{"compound": "gas-phase reaction CHCCHCO → CHCCH + CO", "method": "a collision-limit estimate on ωB97M(2)//PBE0-D3(BJ) with Lindemann falloff", "remark": "not checked against measurements; the products need a change of spin", "log10 of the upper-bound rate coefficient in s⁻¹ (300 °C, 100 Pa N2 buffer gas)": -5.2}
{"compound": "4H-SiC", "space_group": "P63mc", "system": "Be on Si's site, in its lowest form at each charge", "method": "r2SCAN meta-GGA", "remark": "not checked against measurements", "relaxation volume in charge state -1 with the Fermi level at the valence band maximum [Å^3]": -0.3, "relaxation volume ΔV_rel of the -1 charge state, Fermi energy at the conduction band edge [Å^3]": -0.6, "dΔE_f/dε for (001) in-plane biaxial strain (positive in tension), q = -1, εF = 0 at the VBM [meV/%]": 51, "strain derivative of the defect formation energy for uniaxial stress along [100] (tensile strain positive), charge state -1, EF at the VBM, minimum over defect orientations [meV/%]": 2, "maximum strain derivative of the defect formation energy over orientations, uniaxial tension along [100], charge state -1, Fermi level at the VBM [meV/%]": 30}
{"compound": "aluminum nitride", "space_group": "P63mc", "system": "ordered alloy with scandium at a site fraction x = 1/2 on the aluminum sublattice, wurtzite, charge-neutral AlScN2 cell, space group P3m1, Sc occupying entire (0001) planes, (10-10)[-12-10] shear with all other stress components relaxed", "method": "r2SCAN meta-GGA", "strain perpendicular to the slip plane at a shear strain of 1.4% [%]": 0.0, "strain perpendicular to the slip plane at a shear strain of 3.5% [%]": 0.2, "strain perpendicular to the slip plane at a shear strain of 7% [%]": 0.7, "strain perpendicular to the slip plane at a shear strain of 10.5% [%]": 1.4, "strain perpendicular to the slip plane at a shear strain of 14% [%]": 2.4, "strain perpendicular to the slip plane at a shear strain of 16.5% [%]": 3.2}
{"compound": "amorphous Si3N4 with 4.3 NH2 and 4.3 NH per nm²", "system": "N atom (bonded to 2 C and Zr, and to Si of the surface) of intact adsorbed ZrCp(NMe2)3, coverage 0.86 per nm²", "method": "HSE06 ΔSCF on r2SCAN+rVV10 geometries", "remark": "not checked against measurements; one small patch, and a learned potential made the glass; the surface is metastable, as it has a lower form; partly dissociated, with a bond stretched by over 18%; a bond of the surface opens", "N 1s BE shift vs. N bonded to 2 C and Zr in ZrCp(NMe2)3(g) [eV]": 0.59}
{"compound": "reaction 55/14 Ni2Si(s) + NiCl2(g) → 2/7 Ni31Si12(s) + 1/2 SiCl4(g)", "method": "rev-vdW-DF2", "remark": "this method missed its lab check, putting depositions too far uphill", "ΔE_rxn (electronic) [eV]": -2.46, "Gibbs free energy change at 200 °C for gaseous reactants and products each at 1 bar [eV]": -1.95, "Gibbs free energy change at 300 °C for gaseous reactants and products each at 1 bar [eV]": -1.85, "Gibbs free energy change at 400 °C for gaseous reactants and products each at 1 bar [eV]": -1.75}
{"compound": "clean monoclinic HfO2(-111) surface", "system": "reaction Hf(dmae)* + Hdmae(g) → Hf(dmae)2* + H* (on O) (dmae = 2-dimethylaminoethoxide) at a top Hf atom (originally bonded to 6 O), simulation cell with a 1.31 nm² cross-section parallel to the surface", "method": "RPBE//r2SCAN+rVV10", "remark": "not checked against measurements; a state may be metastable; crowded by its periodic images", "reaction energy of the ligand's uptake [eV]": -0.16}
{"compound": "reaction of HF with SiF3–OSi(OH)F2 (model compound for SiO2) that cleaves the Si–O linkage in aqueous solution", "system": "1 M etchant, 3 more waters treated explicitly, associative channel", "method": "r2SCAN-D4/SMD//B3LYP-D4", "remark": "this method missed its lab check", "free energy of the pre-reaction complex with respect to the isolated reactants at 25 °C [kJ mol⁻¹]": 12.2, "ΔG at 25 °C from the separated reactants to the first transition state (Si–F bond formation with hydrogen transfer) [kJ mol⁻¹]": 14.3, "G_rel of the 1st intermediate (adduct, T = 25 °C, referenced to separated reactants) [kJ mol⁻¹]": -15.2, "Gibbs energy of the Si–O bond-forming transition state (TS2) at 25 °C measured from the reactants at infinite separation [kJ mol⁻¹]": 4.0, "Gibbs free energy of the second intermediate (adduct) relative to the separated reactants at 25 °C [kJ mol⁻¹]": 3.1, "Gibbs energy ΔG at 25 °C of the third intermediate (an adduct) referenced to infinitely separated reactants [kJ mol⁻¹]": -11.2}
{"compound": "S substituting for Al at the (211) twin boundary in θ-CuAl2", "system": "1.36 solute atoms per nm²", "method": "DFT (PBEsol)", "remark": "not checked against measurements; may include another fault beside the boundary", "ΔE_seg, most stable site, referenced to the like site in bulk CuAl2 (negative for binding) [eV]": -0.34}